orthorhombic CoNi₂Ge₂ (space group Pmn2₁) was studied in r2SCAN meta-GGA, where its ρ equals 8.52 g/cm³, its signed distance to the hull of all other phases (positive above) equals 17 meV atom⁻¹, its E_coh equals 4.55 eV/atom and its total density of states (TDOS) at E_F equals 0.50 per eV per atom. Within r2SCAN meta-GGA, monoclinic LiSr₂LaBe₂(CO₃)₆ (space group C2) is found to have a ρ of 3.38 g/cm³, a signed distance to the hull of all other phases (positive above) of 54 meV atom⁻¹ and an E_coh of 6.02 eV/atom. β-germanium diselenide (space group P2₁/c) (spin polarisation off) was studied in r²SCAN+rVV10, where its ρ equals 4.34 g/cm³ and its E_coh equals 3.45 eV/atom. When GeSe2 (layered, α-GeS2 type, P21/c) is measured, the density is 4.39 g/cm³. When GeSe2 (phase not stated) is measured, the cohesive energy is 3.14 eV per atom (heats of formation). Within r2SCAN meta-GGA, triclinic Ge₃MoN₃ (space group P1̄) (spin polarisation off) is found to have a ρ of 6.36 g/cm³, an E_coh of 4.71 eV/atom and a total density of states (TDOS) at E_F of 0.102 per eV per atom. rhombohedral Cu₂MnV₃S₈ (space group R3̄m) was studied in r²SCAN+rVV10, where its ρ equals 4.15 g/cm³, its signed distance to the hull of all other phases (positive above) equals -10 meV atom⁻¹, its E_coh equals 4.63 eV/atom and its total density of states (TDOS) at E_F equals 0.40 per eV per atom. Within r²SCAN+rVV10, triclinic Ag₄ZnS₃ (space group P1) is found to have a ρ of 6.51 g/cm³, a signed distance to the hull of all other phases (positive above) of 68 meV atom⁻¹ and an E_coh of 3.21 eV/atom. monoclinic Cs₃Au₃Bi₂ (space group P2₁/m) was studied in r2SCAN meta-GGA, where its ρ equals 7.01 g/cm³, its signed distance to the hull of all other phases (positive above) equals -25 meV atom⁻¹ and its E_coh equals 2.58 eV/atom. orthorhombic Ga₂TiO₂ (space group P2₁2₁2) was studied in r2SCAN meta-GGA, where its ρ equals 4.74 g/cm³, its signed distance to the hull of all other phases (positive above) equals 231 meV atom⁻¹, its E_coh equals 4.97 eV/atom and its total density of states (TDOS) at E_F equals 0.32 per eV per atom. hexagonal V₃As₂Se₃ (space group P6₃/mmc) was studied in r²SCAN+rVV10, where its ρ equals 5.90 g/cm³, its signed distance to the hull of all other phases (positive above) equals 253 meV atom⁻¹, its E_coh equals 4.20 eV/atom and its total density of states (TDOS) at E_F equals 0.51 per eV per atom. Within r²SCAN+rVV10, orthorhombic Ta₁₀Si₃ (space group Fmmm) (spin polarisation off) is found to have a ρ of 14.49 g/cm³, an E_coh of 7.89 eV/atom and a total density of states (TDOS) at E_F of 0.568 per eV per atom. Within r2SCAN meta-GGA, orthorhombic Be₄NiO₅ (space group Pmn2₁) is found to have a ρ of 3.91 g/cm³, a signed distance to the hull of all other phases (positive above) of 68 meV atom⁻¹ and an E_coh of 5.95 eV/atom. orthorhombic LiMoSiO₄ (space group Pnma) was studied in r²SCAN+U, where its ρ equals 4.32 g/cm³ and its signed distance to the hull of all other phases (positive above) equals -1 meV atom⁻¹. Within r2SCAN meta-GGA, La2V2Ge3 (space group C2/m) is found to have a ρ of 6.34 g/cm³, a signed distance to the hull of all other phases (positive above) of 42 meV atom⁻¹, an E_coh of 4.79 eV/atom and a total density of states (TDOS) at E_F of 0.35 per eV per atom. monoclinic Ba₂CuInS₄ (space group P2₁) was studied in r2SCAN meta-GGA, where its ρ equals 4.27 g/cm³, its signed distance to the hull of all other phases (positive above) equals 82 meV atom⁻¹ and its E_coh equals 4.25 eV/atom. Within r2SCAN meta-GGA, monoclinic CaHfGe₂ (space group P2₁/m) is found to have a ρ of 7.18 g/cm³, a signed distance to the hull of all other phases (positive above) of 37 meV atom⁻¹, an E_coh of 4.74 eV/atom and a total density of states (TDOS) at E_F of 0.27 per eV per atom. Within r²SCAN+rVV10, Na3Nb2Se6 (space group P-31m) is found to have a ρ of 4.40 g/cm³, a signed distance to the hull of all other phases (positive above) of 93 meV atom⁻¹, an E_coh of 4.04 eV/atom and a total density of states (TDOS) at E_F of 0.54 per eV per atom. Within r²SCAN+U, CuBe3O4 (space group I-42m) is found to have a ρ of 4.07 g/cm³ and a signed distance to the hull of all other phases (positive above) of 169 meV atom⁻¹. monoclinic Mn₄Fe₆O₁₅ (space group C2/c) was studied in r²SCAN+U, where its ρ equals 5.19 g/cm³ and its signed distance to the hull of all other phases (positive above) equals 31 meV atom⁻¹. trigonal Ca₉Sn₃O (space group P3̄m1) was studied in r2SCAN meta-GGA, where its ρ equals 3.36 g/cm³, its signed distance to the hull of all other phases (positive above) equals 39 meV atom⁻¹ and its E_coh equals 3.42 eV/atom. Within r²SCAN+rVV10, ZrSnW2N6 (space group R3) is found to have a ρ of 9.36 g/cm³, a signed distance to the hull of all other phases (positive above) of 196 meV atom⁻¹, an E_coh of 6.06 eV/atom and a total density of states (TDOS) at E_F of 0.52 per eV per atom. Within r2SCAN meta-GGA, monoclinic PtSc₂O₅ (space group Cc) (spin polarisation off) is found to have a ρ of 6.56 g/cm³ and an E_coh of 6.08 eV/atom. Within r²SCAN+rVV10, orthorhombic Mn₄HTe₂Br₃ (space group P222₁) is found to have a ρ of 4.59 g/cm³, a signed distance to the hull of all other phases (positive above) of 89 meV atom⁻¹ and an E_coh of 3.26 eV/atom. Within r2SCAN meta-GGA, hexagonal In₂WN₂ (space group P6₃/mmc) is found to have a ρ of 9.54 g/cm³, an E_coh of 4.75 eV/atom and a total density of states (TDOS) at E_F of 0.26 per eV per atom. Within r2SCAN meta-GGA, orthorhombic Sr₂O(O₃) (space group Cmcm) is found to have a ρ of 4.13 g/cm³, a signed distance to the hull of all other phases (positive above) of 227 meV atom⁻¹ and an E_coh of 4.36 eV/atom. In the lab, Sr2O(O3) (tetragonal, I4/mmm) shows a density of 4.78 g/cm³ (298 K). Within r²SCAN+rVV10, monoclinic MgCoTe₃ (space group P2₁/m) is found to have a ρ of 6.32 g/cm³, a signed distance to the hull of all other phases (positive above) of 86 meV atom⁻¹, an E_coh of 3.30 eV/atom and a total density of states (TDOS) at E_F of 0.31 per eV per atom. Within r2SCAN meta-GGA, trigonal ZnGa₂ZrN₄ (space group P3m1) (spin polarisation off) is found to have a ρ of 6.17 g/cm³ and an E_coh of 4.87 eV/atom. Sr2YPSe6 (space group P-1) was studied in r2SCAN meta-GGA, where its ρ equals 4.30 g/cm³, its signed distance to the hull of all other phases (positive above) equals 61 meV atom⁻¹ and its E_coh equals 4.17 eV/atom. ZnSnSiO5 (space group P1) was studied in r²SCAN+rVV10, where its ρ equals 5.44 g/cm³, its signed distance to the hull of all other phases (positive above) equals 54 meV atom⁻¹ and its E_coh equals 5.28 eV/atom. Within r2SCAN meta-GGA, monoclinic Fe₃Ga₅O₁₂ (space group P2₁) is found to have a ρ of 5.68 g/cm³, a signed distance to the hull of all other phases (positive above) of 25 meV atom⁻¹ and an E_coh of 5.03 eV/atom. AuScO (space group P-1) was studied in r²SCAN+rVV10, where its ρ equals 9.80 g/cm³, its signed distance to the hull of all other phases (positive above) equals 96 meV atom⁻¹, its E_coh equals 6.01 eV/atom and its total density of states (TDOS) at E_F equals 0.18 per eV per atom. LuSbO4 (space group C2/m) (no spin) was studied in r2SCAN meta-GGA, where its ρ equals 8.00 g/cm³ and its E_coh equals 5.59 eV/atom. tetragonal Sn₂GeAs₄ (space group P4̄2₁m) was studied in r²SCAN+rVV10, where its ρ equals 5.72 g/cm³, its signed distance to the hull of all other phases (positive above) equals 103 meV atom⁻¹, its E_coh equals 3.30 eV/atom and its total density of states (TDOS) at E_F equals 0.20 per eV per atom.